Calculated properties

Compound, Space group, Case, Functional, Result
NaBa2SbO, P4/mmm, -, GGA-PBEsol, bulk modulus 44 GPa
CuAu-I-type IrMn, -, +2.25% uniaxial strain along [001], HSE06 hybrid DFT, net magnetic moment μ 0.1 μB per atom
triclinic ScBi2SbS6, "P1, triclinic", +2.4% uniaxial strain along [001], DD-RSH-CAM, theoretical energy band gap 2.5 eV
orthorhombic TaMoCoPt, "Pmmm, orthorhombic", -, r2SCAN meta-GGA, lowest zone-center optical phonon frequency (negative if imaginary) 123.3 cm-1